Computed values

We ran DFT-HSE06 on Bi_{V} in monoclinic ScVO₄ (#15) (1 in 4) (remark: doubtful: two programs disagree under PBEsol) and found that its substitution energy is 6.79 eV. We ran HSEsol on a slab cut parallel to the (101) plane of Pd₄Si (about 9 Å thick, with Pt for the outermost Pd) and found that its density of states within about 0.2 eV of the Fermi level is 0.305 states/eV per atom. We ran PET-OMat-S (machine-learned potential) on neutral Cu_{Co} in tetragonal CuCo₂Te₄ (#141) (28-atom cell, from the pure elements) and found that its formation energy is 0.73 eV. When Cs2KCuF6 (Fm-3m) is calculated with DFT-r2SCAN, the lattice constant a is 8.947 Å. In the lab, it shows a = 8.894 Å (diffraction). When orthorhombic Ba₃SnCl₂ (#71) is calculated with DFT (LDA), the volume is 34.3 Å³/atom. We ran PBEsol+D3(BJ) on monoclinic Sr₂CaLaTe₄ (#10) and found that its calculated band gap is 0.00 eV. We ran DFT-HSE06 on monoclinic Ta₂NbMo₈(001) surface (#12) (20.5 Å film) and found that its calculated band gap is 0.00 eV. When Al_{Zn} in trigonal BaMgZn₂Ga₂ (#164) (1 in 18) is calculated with DFT-r2SCAN, the lattice constant a is 4.403 Å, the lattice constant c is 7.920 Å, the mean distance from the doped site to its 3 nearest neighbours is 2.582 Å and the change in volume per atom is 0.282 %.